We ran PBEsol on rescaled RPBE geometries on a Cl_i center in Ni [Fm-3m, No. 225] (ferromagnetic, HCl and H2 partial pressures of 1 bar each, assuming no compound formation) (remark: not checked against measurements) and found that its log₁₀ ceq (dissolved Cl atoms per host atom, T = 100 °C) is -76.8, its log₁₀ ceq (dissolved Cl atoms per host atom, T = 400 °C) is -45.0 and its log₁₀ ceq (dissolved Cl atoms per host atom, T = 800 °C) is -30.1.